{"formula": "RhPtZnGa", "sg": "F-43m, #216", "xc": "r2SCAN", "imaginary part of the interband dielectric function at 0.5 eV": 21, "imaginary part of the interband dielectric function at 0.75 eV": 23, "imaginary part of the interband dielectric function at 1 eV": 19, "imaginary part of the interband dielectric function at 1.25 eV": 17, "imaginary part of the interband dielectric function at 1.5 eV": 16, "imaginary part of the interband dielectric function at 2 eV": 14}
{"formula": "CrCmOTe2", "sg": "C2/m", "xc": "r2SCAN", "V/N [Å3/atom]": 21.8}